{"compound": "Ta(NMe2)5 adsorbed on hydroxylated wurtzite ZnO(10-10), with 3.0 terminal OH, 3.0 bridging OH and 3.0 H2O per nm²", "system": "coverage 0.75 per nm², intact", "method": "r²SCAN+rVV10", "remark": "the gap nearly closes, so it's sensitive to the cell and method; at best metastable, as a reacted form is lower in r2SCAN+rVV10", "shortest Ta_ads–O_surf bond distance [Å]": 2.38, "shortest H···N hydrogen-bond distance (surface O-H donor) [Å]": 1.76, "largest adsorption-induced change in Ta-N bond length [Å]": 0.097, "largest adsorption-induced change in C-N bond length [Å]": 0.013}
{"compound": "alpha-cristobalite SiO2 (101) surface, single silanol coverage 4.9 /nm²", "system": "reaction O-SiH2(NHtBu)* + OH → O-SiH(NHtBu)(OH)* + H (ligand's substitution by a radical; following O-H* + SiH2(NHtBu)2 → O-SiH2(NHtBu)* + tBuNH2; the grafted Si is bonded to one O of the surface), 1.63 nm² cell", "method": "rev-vdW-DF2//r²SCAN+rVV10", "remark": "not checked against measurements; other bonds change too", "reaction energy ΔE, separated reactants → separated products [eV]": -0.27}
{"compound": "a-In–Ga–Zn–O with cation ratio In:Ga:Zn = 3:1:2", "system": "Zn atom (bonded to 4 O; 3.31 Å from the defect) at interstitial H (charge -1; as H on metal; nearest metals In at 1.9 Å, In at 2.0 Å, Zn at 2.3 Å, Zn at 2.8 Å and In at 3.2 Å)", "method": "HSE06 on r²SCAN geometries", "remark": "such values missed their lab check; a learned potential made the glass; usually not the lowest form at this charge", "⁶⁷Zn NMR quadrupolar coupling parameter C_Q [MHz]": 11.1}
{"compound": "hexagonal Ti3SiC2", "space_group": "P63/mmc", "system": "substitutional molybdenum on the titanium site (MoTi), the lowest of the inequivalent sites", "method": "r2SCAN meta-GGA", "remark": "not checked against measurements", "Mo impurity formation energy, referenced to bulk Mo and bulk Ti [eV]": 1.23}
{"compound": "monoclinic HfO2", "space_group": "P21/c", "system": "W on Hf's site next to interstitial H, net spin 1 μB at charge -2 and 0 μB at charge -3", "method": "HSE06 hybrid DFT", "remark": "such barriers missed their lab check, and real ones can be far lower", "classical electron trapping barrier from configuration-coordinate potential energy curves, defect charge -2 before capture [eV]": 0.04, "Marcus barrier for conduction-band electron capture by the -2 charge state [eV]": 0.04}
{"compound": "a-In–Ga–Zn–O with cation ratio In:Ga:Zn = 1:4:1", "system": "O atom (bonded to 2 In, 1 Ga and 1 Zn at 1.94 to 2.17 Å), defect-free, quenched sample 4", "method": "r2SCAN meta-GGA", "remark": "such values missed their lab check; a learned potential made the glass", "nuclear quadrupole coupling constant C_Q of ¹⁷O [MHz]": -2.98, "asymmetry η_Q of the quadrupole coupling tensor": 0.55}
{"compound": "cubic rhodium silicide (RhSi)", "space_group": "P213", "system": "suspended 1.3 nm diameter [111]-oriented nanowire, 84 atoms per repeat, as Rh42Si42", "method": "PBEsol on rescaled r²SCAN geometries", "remark": "partly reconstructed from the ideal cut", "electronic density of states at the Fermi energy, N(E_F) [states/(eV atom)]": 0.425}
{"compound": "amorphous Ga-Zn-O with Ga:Zn = 5:1", "system": "Ga atom (bonded to 4 O; 2.21 Å from the defect) at an O vacancy with one H 2.0 Å away (charge -1; as H on metal; the missing O was bonded to 3 Ga; the metals nearest to the vacant site are Ga at 1.2 Å, Ga at 1.5 Å, Ga at 2.9 Å, Ga at 3.3 Å and Ga at 3.5 Å)", "method": "HSE06 on r²SCAN geometries", "remark": "such values missed their lab check; a learned potential made the glass; metals trap two of the electrons; includes a lasting rearrangement of the glass", "⁷¹Ga quadrupole coupling constant (C_Q) [MHz]": -16.5}